Sr$_2$ZnO$_3$(0 0 1) surface (C2/c, no. 15), 17.7 Å film by optB88-vdW → computed band gap 2.11 eV
HfPdSb (Pnma, no. 62), cadmium incorporated on the antimony sublattice ($\mathrm{Cd_{Sb}}$), 1 in 8 by r2SCAN → substitution energy 0.80 eV
KTl$_2$AgH$_4$ (Imm2, no. 44) by PBEsol → highest zone-centre vibration of the computed cell 1271 cm⁻¹, median energy of the optical transitions 3.252 eV
Ta$_2$NbIn$_2$Se$_6$ (R32, no. 155) by PBEsol → density of states within about 0.4 eV of the Fermi level 0.339 states/eV per atom, shear modulus (Hill average) 34.38 GPa, Young's modulus (Hill average) 85.42 GPa, elastic constant C11 129.2 GPa, elastic constant C12 32.51 GPa, elastic constant C13 24.06 GPa
Ni$_2$Ge$_3$O$_8$(1 1 0) surface (C2/m, no. 12), 14.6 Å film by r2SCAN+rVV10 → surface energy 1.59 J/m²
BaMnPF (P4/nmm, no. 129) by HSE06 (remark: doubtful) → computed band gap 0.49 eV
YFBr$_2$ (Immm, no. 71), 2D slab, 4 layers by rVV10 → cleavage energy 0.24 J/m²
Al2TeSe4 (I4/m), neutral Al vacancy, 28-atom cell, from the pure elements by optB88-vdW (remark: doubtful) → formation energy 4.29 eV